First-principles data

| Compound | Symmetry | Case | Method | Average DOS within approximately ±0.2 eV of the Fermi level [states/eV per atom] |
|---|---|---|---|---|
| La6GaSn2 (10-10) | No. 189 | 14.1 Å film | HSE06 | 1.000 |
| W3Mo2Ni | Amm2 | (010) surface, 6.4 Å film | HSE06 | 0.491 |